r2SCAN predicts that HfCu6Al6 (Immm) has a worst-axis ρ0λ of 17.3 ×10⁻¹⁶ Ω m².
r²SCAN shifted to the HSE06 gap predicts that YbBeF4 (P21/c) has a n(0) of 1.51, an optical permittivity ε_opt of 2.29, a refractive index at 589 nm of 1.53, an optical birefringence (λ → ∞) of 0.007, a 589 nm birefringence of 0.008 and an Abbe number of 43.
r2SCAN predicts that Sr2Sn3Ge (Imm2) has a worst-axis ρ0λ of 29.5 ×10⁻¹⁶ Ω m².
r2SCAN gives Cu2TeS (R3m) a V/N of 20.7 Å³/atom.
r²SCAN+rVV10 gives Rb2LiNbSe4 (Fddd) a nearest-neighbour Nb–Se distance of 2.40 Å, a nearest-neighbour Li–Se distance of 2.51 Å and a nearest-neighbour Rb–Se distance of 3.58 Å.
r2SCAN gives Sc2Pd3Ge2 (C2/m) an imaginary part of the interband dielectric function at 0.5 eV of 53, an imaginary part of the interband dielectric function at 0.75 eV of 46, an imaginary part of the interband dielectric function at 1 eV of 37, an imaginary part of the interband dielectric function at 1.25 eV of 31, an imaginary part of the interband dielectric function at 1.5 eV of 26 and an imaginary part of the interband dielectric function at 2 eV of 19.
r2SCAN gives Pd5CuAs (P4/mmm) a CIELAB lightness L* of 79, an a* value of 0.00, a b* coordinate in CIELAB colour space of -1 and a chroma in the CIE L*a*b* colour space of 1.
r2SCAN gives Ti3Co (Cmcm) a mean net atomic charge of Ti from Bader analysis of 0.68 e and a mean net atomic charge of Co from Bader analysis of -2.04 e.